* amorphous oxide of In and Ga in the atomic ratio 1:5, Ga atom (bonded to 4 O; to 5 O without the defect; 3.95 Å from the defect) at an O vacancy holding one H (charge +1; as H on metal; the missing O was bonded to 1 In and 2 Ga; nearest metals Ga at 1.7 Å, Ga at 1.8 Å, In at 2.6 Å, Ga at 3.3 Å and In at 3.7 Å): r2SCAN (remark: not checked against measurements; a learned potential made the glass; without the cell's charged background, about 0.2 eV higher per unit of positive charge; with the core hole its sign may differ) initial-state chemical shift of the Ga 1s binding energy from its mean in the defect-free film 0.44 eV, initial-state Ga 1s core-level shift (CLS) from the same atom's binding energy in the pristine structure 0.46 eV
* amorphous oxide of Ga and Zn in the atomic ratio 5:1, Ga atom (bonded to 6 O; 2.85 Å from the defect) at interstitial H (charge -1; as a hydroxyl; nearest metals Ga at 2.4 Å, Ga at 2.5 Å, Ga at 2.8 Å, Ga at 3.0 Å and Ga at 3.2 Å): r2SCAN (remark: not checked against measurements; a learned potential made the glass; metals trap two of the electrons; includes a lasting rearrangement of the glass; without the cell's charged background, about 0.2 eV higher per unit of positive charge; with the core hole its sign may differ) initial-state chemical shift of the Ga 1s binding energy from its mean in the defect-free film -0.76 eV, initial-state Ga 1s core-level shift (CLS) from the same atom's binding energy in the pristine structure -0.17 eV